Computed values

Task: estimate the HSE06+SOC result for a Ni_Rh center in a sheet of RhSbS3 (1/8 substitution).
Answer: calculated max. energy gap near EF 0.762 eV, largest on-site spin moment 1.494 Bohr magnetons and magnitude of the largest atomic orbital magnetic moment 0.155 Bohr magnetons

Q: What does DFT-PBEsol give for the (10-10) surface of Mn5Si (space group P-62m) (7.3 Å film) (remark: doubtful)?
A: The net spin moment is 0.01 Bohr magnetons per atom.

Q: What does DFT-HSE06 give for the (010) surface of ScBiSe3 (space group P21/m) (5.9 Å film)?
A: The mean distance to the closest neighbouring atom is 2.602 Å, the film thickness (nucleus to nucleus) is 4.547 Å and the minimum atomic pair distance r_min is 2.505 Å.

Task: estimate the DFT-HSE06 result for the (100) surface of CaMnOS (space group Cmc21) (7.5 Å film) (remark: not the ground state).
Answer: net spin moment 1.25 Bohr magnetons per atom

Task: estimate the DFT-HSE06 result for TiNb2Ga4 (space group I4/mmm, #139).
Answer: density of states within about 0.4 eV of the Fermi energy 0.275 states/eV per atom

Task: estimate the DFT-HSE06 result for ordered Mg0.25Cd0.75Te (space group P-43m, #215).
Answer: bulk modulus B 39 GPa

Task: estimate the MACE-MPA-0 (machine-learned potential) result for ordered YSc0.5In0.5N2 (space group Pmm2, #25) (remark: without LO-TO splitting).
Answer: top zone-centre optical mode 559 cm⁻¹

Task: estimate the DFT-r2SCAN result for a neutral V_C center (next to 6 Nb) in ordered Ta0.5Nb0.5C (space group R-3m, #166) (32-atom host supercell).
Answer: density of states within about 0.4 eV of the Fermi energy 0.339 states/eV per atom

Q: What does DFT-PBEsol give for ordered Ba0.5Sr0.5AgZn (space group P-3m1, #164)?
A: The density of states within about 0.4 eV of the Fermi energy is 0.650 states/eV per atom.

Q: What does DFT-PBEsol give for ordered Hg0.75Zn0.25Te(100) surface (space group I-42m, #121) (slab thickness = 16.0 Å)?
A: The surface energy σ is 0.43 J m⁻².

Task: estimate the DFT-r2SCAN result for a neutral V_Cu center in Hf2AgCu (space group P4mm, #99) (32-atom host supercell).
Answer: density of states within about 0.4 eV of the Fermi energy 0.506 states/eV per atom

Q: What does DD-PBE0 give for a Rb_Sr center in rock-salt SrO (1/16 substitution)?
A: The calculated gap between the highest occupied and lowest unoccupied levels is 0.000 eV, the net spin magnetisation per cell is 1 Bohr magnetons and the largest on-site spin moment is 0.146 Bohr magnetons.

Q: What does DFT-r2SCAN give for MnFe2Al (space group I4/mmm)?
A: The largest on-site spin moment is 2.605 Bohr magnetons.

Task: estimate the MACE-MPA-0 (machine-learned potential) result for a neutral V_La center (next to 2 N) in La4NP2Bi (space group Cmcm, #63) (32-atom supercell, referenced to the pure elements).
Answer: E_f 5.15 eV

Task: estimate the DFT-HSE06 result for a neutral Hg_Se center (next to 1 Hg and 3 Zn) in Hg3Zn3S4Se2 (space group Cm, #8) (36-atom supercell, referenced to the pure elements) (remark: doubtful: it includes the strain energy of another functional's geometry).
Answer: E_f 3.57 eV

Task: estimate the DFT-PBEsol result for Ti3MoC4 (space group R-3m) (remark: without LO-TO splitting).
Answer: top zone-centre optical mode 730 cm⁻¹

Task: estimate the DFT-PBEsol result for VO2(010) surface (space group P-1, #2) (slab thickness = 5.0 Å).
Answer: density of states within about 0.2 eV of the Fermi energy 0.412 states/eV per atom, spin polarization near the Fermi level 90.74 % and largest on-site spin moment 1.213 Bohr magnetons

Q: What does r2SCAN+D3(BJ) give for a sheet of IrSnSe4 (space group C2/m) (1 layer)?
A: The cleavage energy Ecl is 0.47 J m⁻².

Task: estimate the WC result for ordered In0.5Ga0.5Al2NP2 (space group Cm, #8) (remark: doubtful: it includes the strain energy of another functional's geometry).
Answer: ΔE_mix vs. Imm2 InAl2NP2 and Imm2 GaAl2NP2 -0.393 meV atom⁻¹

Task: estimate the HISS result for YFe4As2(100) surface (space group P42/mnm, #136) (slab thickness = 3.6 Å) (remark: doubtful: it includes the strain energy of another functional's geometry).
Answer: surface energy σ 1.31 J m⁻²

Q: What does DFT-HSE06 give for a neutral Ga_Al center (next to 1 As and 3 P) in ordered Ga0.25Al0.75P0.75As0.25 (space group Amm2, #38) (32-atom host supercell)?
A: The calculated max. energy gap near EF is 1.963 eV and the calculated gap between the highest occupied and lowest unoccupied levels is 1.963 eV.

Q: What does DFT-HSE06 give for the (100) surface of La4RuIr (space group Cmmm) (18.8 Å film) (remark: doubtful: it includes the strain energy of another functional's geometry)?
A: The surface energy σ is 0.69 J m⁻².

Q: What does DFT-PBEsol give for Nb8Au (space group I4/mmm, #139) (remark: without LO-TO splitting)?
A: The top zone-centre optical mode is 235 cm⁻¹.

Q: What does rVV10 give for a neutral V_Se center (site 3 of 3) in ordered HfSe1.5Te0.5 (space group P2/m, #10) (24-atom host supercell) (remark: doubtful: the moment doesn't fit the electron count, so bands are partly filled on this k-mesh)?
A: The net spin magnetisation per cell is 1.714 Bohr magnetons and the largest on-site spin moment is 0.201 Bohr magnetons.